| Compound | Space group | System | Functional | Result | experimental value |
|---|---|---|---|---|---|
| ordered Sn₀.₁₂₅Si₀.₈₇₅C | R3m | uniaxial strain ∥ [112̄0]: +1% | GGA-PBE | average lateral strain -0.153 % | - |
| rock-salt CaO | Fm-3m | - | GGA-PBE | B0 106 GPa | bulk modulus 117 GPa |